DFT results

| crystal | symmetry | system | theory | vacuum work function [eV] |
|---|---|---|---|---|
| NbMo3 | Immm | (103) surface | r²SCAN | 3.83 |
| Cd1 Sb4 Sm2 | No. 115 | (111) surface | r²SCAN | 4.34 |